DD-RSH-CAM predicts that a magnesium substitutional on aluminum (Mg<sub>Al</sub>) in ScAl<sub>7</sub>N<sub>8</sub> [Cm] (alloy with ordered site occupancy, 2a crystallographic site with 4 adjacent nitrogen atoms, 1.91 Å away on average) has a Mg dopant offset from the lattice site at q = +1 of 0.16 Å.